Computed values

Cu2SnS3 (Cc), electrons by HSE06 with spin–orbit coupling -> Seebeck coefficient at 300 K and a carrier concentration of 1e+18 cm⁻³ -221 uV/K, Seebeck coefficient at 300 K and a carrier concentration of 1e+19 cm⁻³ -85 uV/K, Seebeck coefficient at 300 K and a carrier concentration of 1e+20 cm⁻³ -28 uV/K